First-principles data

Q: What does r²SCAN+D3(BJ) give for MgCdHg3S5 [#160]?
A: The enthalpy of formation is -0.67 eV/atom.

Q: What does LDA give for TiIr3 [#194] (remark: doubtful: it includes the strain energy of another functional's geometry)?
A: The enthalpy of formation is -0.68 eV/atom.

Task: estimate the r²SCAN-L result for Cd3Mg2S4Se [#44] (remark: doubtful: it includes the strain energy of another functional's geometry).
Answer: enthalpy of formation -1.02 eV/atom

Task: estimate the GGA-PBEsol result for Ca4Zn2N2BiSb [Pm].
Answer: enthalpy of formation -0.77 eV/atom

Q: What does PET-OMat-S (machine-learned potential) give for Lu3NiGa2In2Ge [#38]?
A: The enthalpy of formation is -0.54 eV/atom.

Q: What does GGA-PBEsol give for a 2D sheet of ZrSHCl [#160] (1 layer) (remark: doubtful: it includes the strain energy of another functional's geometry)?
A: The enthalpy of formation is -1.43 eV/atom.

Task: estimate the GGA-PBEsol result for NiAu8 [I4/mmm].
Answer: enthalpy of formation 0.03 eV/atom

Task: estimate the PET-OMAD-S (machine-learned potential) result for Ba2Sr4N3H3 [C2/m].
Answer: enthalpy of formation -0.63 eV/atom

In experiments on Cu2Al (γ), the formation enthalpy is -68.9 kJ/mol.
Task: estimate the WC result for Cu2Al [#63] (remark: doubtful: it includes the strain energy of another functional's geometry).
Answer: enthalpy of formation -0.21 eV/atom

Q: What does HSE06 give for SnGeTeS3 [#1]?
A: The enthalpy of formation is -0.29 eV/atom.

Q: What does HSE06 give for Ge13Si [#146] (remark: doubtful: it includes the strain energy of another functional's geometry)?
A: The enthalpy of formation is 0.00 eV/atom.

Task: estimate the r²SCAN result for InGaAl4Sb2As4 [#8].
Answer: enthalpy of formation -0.42 eV/atom

In experiments on TiO2 (I41/amd), the formation enthalpy is -939.7 kJ/mol, or -3.246 eV/atom (anatase, 298 K).
Q: What does MACE-MPA-0 (machine-learned potential) give for anatase (TiO2)?
A: The enthalpy of formation is -3.21 eV/atom.

Q: What does r²SCAN give for HfMoSi4 [#123]?
A: The enthalpy of formation is -0.37 eV/atom.

Task: estimate the SOGGA result for HfAuAg [#123] (remark: doubtful: it includes the strain energy of another functional's geometry).
Answer: enthalpy of formation -0.34 eV/atom

Task: estimate the LDA result for CaIrNiP2 [I-4m2] (remark: doubtful: it includes the strain energy of another functional's geometry).
Answer: enthalpy of formation -0.88 eV/atom

Task: estimate the optB88-vdW result for CaMgAgInSe4 [I-4].
Answer: enthalpy of formation -1.00 eV/atom

Task: estimate the r²SCAN result for HfNb2Ga2 [P4/mbm].
Answer: enthalpy of formation -0.48 eV/atom

Q: What does N12 give for La3IrO7 [#63]?
A: The enthalpy of formation is -2.62 eV/atom.

Task: estimate the PET-MAD-S 1.6 (machine-learned potential) result for ScSe5 [Cmcm] (remark: doubtful: it includes the strain energy of another functional's geometry).
Answer: enthalpy of formation -0.69 eV/atom

Task: estimate the GGA-PBEsol result for Sc8FeRu3Pd4 [#139].
Answer: enthalpy of formation -0.73 eV/atom

Task: estimate the r²SCAN+D3(BJ) result for CaZr4Zn5 [#123].
Answer: enthalpy of formation -0.29 eV/atom

Task: estimate the MS-PBEl result for Al4P2BiAs [#82].
Answer: enthalpy of formation -0.42 eV/atom

Q: What does r²SCAN give for Ti4CO5 [#12]?
A: The enthalpy of formation is -2.77 eV/atom.